Co (cobalt) (#225), S bound to a monovacancy, ferromagnetic state, S–Co coordination number 12; RPBE; q_Bader(S): -0.76 e; sulfur atomic volume V from Bader partitioning: 14.9 Å^3; atomic magnetic moment of sulfur: 0.09 μB; total magnetic moment difference M_defect − M_perfect: -1.9 μB
clean (110)-oriented GaAs surface, S atom (bonded to 2 H, and to Ga of the surface) of intact adsorbed H2S, θ = 0.74 nm⁻²; r²SCAN on r²SCAN+rVV10 geometries; ground-state QTAIM charge of S: -0.13 e; Bader charge of S with the core hole (hole charge included): -0.17 e; Bader electrons gained by the adsorbate upon core-hole creation (overestimates the charge transfer): 0.50